Simulation summary

formula  case  method  remark  standard deviation of the whole ESR pattern from In, Ga and H hyperfine splittings [mT]  standard deviation of the whole ESR pattern from In, Ga and H hyperfine splittings (without the nucleus that adds most) [mT]  participation ratio of the spin (as a share of a cell of about 170 atoms)
a-InGaZnO₄ at a low density of 5.24 g/cm³  O vacancy (charge +1; the missing O was bonded to 2 Ga and 1 Zn; nearest metals Ga at 1.8 Å, Ga at 1.8 Å, Zn at 2.1 Å, Zn at 2.9 Å and Zn at 3.6 Å)  LAK on r2SCAN geometries  not checked against measurements; a learned potential made the glass; the structure isn't a minimum in HSE06; this form is never the stable one in HSE06  103.9  9.4  0.033